Task: estimate the rev-vdW-DF2 result for Ru(0001) under a methylated silica monolayer that faces it with 4 metal-bound oxygens per Si8O12 cell (a model of a low-k dielectric) (remark: not checked against measurements; an idealized interface).
Answer: energy gained as the hydroxylated monolayer bonds to the metal and releases H2 (positive if favorable) 0.465 J/m²

Q: What does r²SCAN+rVV10 give for Mo(110) under a methylated silica monolayer that faces it with 2 metal-bound oxygens and 2 hydroxyl groups per Si8O12 cell (a model of a low-k dielectric) (remark: not checked against measurements; an idealized interface)?
A: The energy gained as the hydroxylated monolayer bonds to the metal and releases H2 (positive if favorable) is 0.803 J/m².